compound, system, theory, remark, "Mg 2p core-electron binding energy shift ΔCEBE referenced to defect-free bulk (initial-state model, mean of 9 atoms at a distance of 3.0 Å from the defect centre) [eV]", "Mg 2p core-electron binding energy shift ΔCEBE referenced to defect-free bulk (initial-state model, mean of 2 atoms at a distance of 4.3 Å from the defect centre) [eV]"
rock-salt magnesium monoxide, "Ga_Mg defect, net charge -1 e", r2SCAN, "such values missed their lab check, which had only other elements; the frozen core may make Mg's shifts 10 to 20% too large", -0.28, -0.63